DFT results

Task: estimate the r²SCAN with HSE06 band edges result for N_Se in Mg3SeS2 [Immm] (remark: further charges may be stable).
Answer: (0/-) defect level above the top of the valence band 0.60 eV and (0/-) defect level below the bottom of the conduction band 2.62 eV

Q: What does r²SCAN+rVV10 with HSE06 band edges give for V_Sb in trigonal GST124?
A: The (0/-) defect level above the top of the valence band is 0.00 eV, the (0/-) defect level below the bottom of the conduction band is 0.52 eV, the (-/2-) defect level above the top of the valence band is 0.00 eV, the (-/2-) defect level below the bottom of the conduction band is 0.52 eV, the (2-/3-) defect level above the top of the valence band is 0.01 eV and the (2-/3-) defect level below the bottom of the conduction band is 0.52 eV.